Computed values

## InGaAl2O6 [R3], Si substituting for Ga, 1 in 4
DFT (PBEsol) results
substitution energy: -0.2 eV

## GeSi9 [R3m], Ga substituting for Si (site 5 of 9), 1 in 36
r2SCAN meta-GGA results
substitution energy: 0.7 eV

## K5Te3 [P-1], Bi substituting for Te (10-fold site), 1 in 12
r2SCAN meta-GGA results
remark: doubtful: it includes the strain energy of another functional's geometry
substitution energy: 2.3 eV

## monoclinic Ti4Bi2O11 [C2/m], Pb incorporated on the Bi sublattice, 1 in 4
PET-OMat-S (machine-learned potential) results
substitution energy: 0.8 eV

## NbMoSe4 [P-6m2], Bi substituting for Mo, 1 in 4
PET-OMat-S (machine-learned potential) results
remark: doubtful: it includes the strain energy of another functional's geometry
substitution energy: 4.0 eV

## hexagonal MoTaSe4 [P-6m2], I incorporated on the Se sublattice (next to 3 Mo), 1 in 16
PBE+D3(BJ) results
substitution energy: 0.7 eV

## Pt3Al [I4/mcm], Sn substituting for Al, 1 in 8
DFT (PBE) results
substitution energy: 1.5 eV

## Mn3PdTe4 [C2/m], Ni substituting for Mn (next to 2 Mn and 6 Te), 1 in 12
DFT (PBE) results
substitution energy: 0.1 eV

## trigonal GaIn2N3 [P3m1], Hg incorporated on the Ga sublattice (site 1 of 2), 1 in 6
DFT-LDA results
substitution energy: 3.8 eV

## hexagonal CrMo3N4 [P-6m2], Cu incorporated on the Cr sublattice, 1 in 4
WC results
remark: doubtful: it includes the strain energy of another functional's geometry
substitution energy: 2.8 eV

## monoclinic Ti2SrBaO6 [Cm], Ca incorporated on the Ba sublattice, 1 in 4
AM05 results
remark: doubtful: it includes the strain energy of another functional's geometry
substitution energy: 0.2 eV

## tetragonal Al4CuRh [I422], Cd incorporated on the Al sublattice, 1 in 16
MS2 results
remark: doubtful: it includes the strain energy of another functional's geometry
substitution energy: 0.9 eV